Crystal; Symmetry; Case; Method; Result
Fe6Co; R-3m; neutral Fe vacancy (next to 8 Fe), 28-atom cell; hybrid DFT (HSE06); "DOS within ~0.4 eV of E_F 0.351 states/eV per atom; spin polarization near the Fermi level -40.57 %; net spin magnetisation per cell 71.56 Bohr magnetons; maximum atom-resolved spin moment 3.112 Bohr magnetons"
hafnium zirconium nitride (HfZr5N6); #187; neutral vacancy on the nitrogen sublattice (V_{N}) (site 1 of 3), calculated in a cell of 48 atoms; hybrid DFT (HSE06); DOS within ~0.4 eV of E_F 0.226 states/eV per atom